Computed values

H-occupied O vacancy in amorphous Ga-Zn oxide with Ga:Zn = 1:2 by HISS (remark: a learned potential made the glass; not checked against measurements; leaves out levels buried in the valence band; some of its traps are shallow in r2SCAN, and may ionise in a larger cell) -> standard deviation over sites of the filled Kohn-Sham defect level (charge -1) 0.46 eV